{"formula": "Li2AgTaSeS3", "sg": "Cc, monoclinic", "xc": "r2SCAN", "remark": "doubtful: it includes the strain energy of another functional's geometry", "E_form [eV per atom]": -0.90}
{"formula": "In7N2P2Sb3", "sg": "R3m", "xc": "PBEsol", "E_form [eV per atom]": 0.15}